Computed values

Compound; Space group; Case; Functional; Remark; Result
InGa4P4Sb; Imm2; -; HSE06 hybrid DFT; -; calculated band-gap energy 0.8 eV
CuBa2TeO6; I4/mmm, #139; niobium incorporated on the tellurium sublattice (NbTe), on 1 of 4 sublattice sites; HSE06 hybrid DFT; doubtful; calculated maximum bandgap in the neighbourhood of the Fermi energy 1.342 eV
PbRuTeO6; P312; (11-20) surface, 10.5 Å film; HSE06 hybrid DFT; -; electron affinity χ 5.2 eV
La5IrGa2; Pbam; -; DFT (PBEsol); -; ΘD (elastic) 169.7 K